r2SCAN run on AuMgRbSe2 (P2/c) (remark: without LO-TO splitting) finished: highest zone-center phonon = 332 cm-1
r2SCAN run on SnPb3MgSe5 (R3m), lattice parameters set to MgPb3SnS5 values (remark: without LO-TO splitting) finished: highest zone-center phonon = 262 cm-1
vdW-DF2 run on BaZnAuGa2 (Imm2) finished: density of states within about 0.2 eV of the Fermi level = 0.537 states/eV per atom
LDA run on SrScTe3 (C2/m) (remark: doubtful: it includes the strain energy of another functional's geometry) finished: formation energy = -1.19 eV/atom